Calculated properties

Calculations on rhombohedral RbLuO₂ (101̄4) on tetragonal BaTiO₃ (210) with r2SCAN+rVV10 yield an interface separation energy of 1.30 J/m2, a shortest nearest-neighbor distance across the interface of 1.84 Å and an interfacial dipole of -1.45 eV. With r2SCAN+rVV10, we obtain for orthorhombic GeSe (001) on cubic CuI (110) an interface separation energy of 0.255 J/m2, a shortest nearest-neighbor distance across the interface of 2.34 Å and an interfacial dipole of -0.0800 eV. With r2SCAN+rVV10, we obtain for orthorhombic CaNb₂O₄ (100) on tetragonal ThOTe (001) an interface separation energy of 0.861 J/m2, a shortest nearest-neighbor distance across the interface of 2.93 Å and an interfacial dipole of -0.849 eV. With r2SCAN+rVV10, we obtain for tetragonal Ti₅Te₄ (100) on orthorhombic MgTi₂O₅ (001) (remark: this method failed a lab check: work of separation) an interface separation energy of 0.828 J/m2.